Computed values

| crystal | system | theory | remark | segregation energy from the ninth atomic layer to the top atomic layer (negative if favourable) [eV] | segregation energy from the ninth atomic layer to the second atomic layer (negative if favourable) [eV] | segregation energy from the ninth atomic layer to the third atomic layer (between the dimer rows) (negative if favourable) [eV] | segregation energy from the ninth atomic layer to the third atomic layer (under a dimer row) (negative if favourable) [eV] | segregation energy from the ninth atomic layer to the fourth atomic layer (between the dimer rows) (negative if favourable) [eV] | segregation energy from the ninth atomic layer to the fourth atomic layer (under a dimer row) (negative if favourable) [eV] |
|---|---|---|---|---|---|---|---|---|---|
| 2×1-reconstructed clean Si(001) surface at +3.0% biaxial in-plane strain | neutral Pb atom on Si's site, 2.51 nm² cell | r²SCAN+rVV10 | this method missed its lab check | -1.54 | -0.42 | -0.47 | -0.14 | -0.34 | 0.13 |